crystal; symmetry; functional; remark; result; experiment
LaGeSbO6; P312, no. 149; r²SCAN+rVV10; -; "shear modulus 65 GPa; Young's modulus E 170 GPa"; -
ZrCo4Ga3; R-3m; DFT-r2SCAN; 92% if the elements aren't told apart; fractional area of the dominant set of symmetry-equivalent faces on the Wulff polyhedron 48 %; -
SrSn2O3; Pcca; r²SCAN+rVV10; -; E_form -2.00 eV atom⁻¹; -
SnPt2Ca2; C2/c, no. 15; r²SCAN+rVV10; -; E_form -1.01 eV atom⁻¹; -
praseodymium indate (PrInO3); P6_3cm, no. 185; DFT-r2SCAN; 4f moments left out; magnetic moment per atom 0.00 μ_B/atom; -
α-NaVO3; C2/c; DFT-r2SCAN; -; "volumetric mass density 2.92 g cm⁻³; decomposition energy (negative if stable) -45 meV/atom; cohesive energy Ec 5.36 eV atom⁻¹"; density 2.91 g/cm³ (α, monoclinic, single crystal, calculated from measured cell, X-ray density)
MoAs2O7; P2_1/c, no. 14; r²SCAN+D4; -; theoretical Eg 2.93 eV; -
Y2Cd; P63/mmc; DFT-r2SCAN; -; E_form -0.25 eV atom⁻¹; -
InHg3I4 (225) surface; Cmcm, no. 63; r²SCAN+rVV10; perhaps lowered by a distortion; E_surf 0.22 J m-2; -
AgCs3Te2; R-3c, no. 167; r²SCAN+rVV10; -; magnetic moment per atom 0.00 μ_B/atom; -
Ba5Ga6O14; Cmc21; r²SCANh; -; magnetic moment per atom 0.00 μ_B/atom; -
TiAlFeO5; C2/m, no. 12; r²SCAN+U; -; E_form -2.77 eV atom⁻¹; -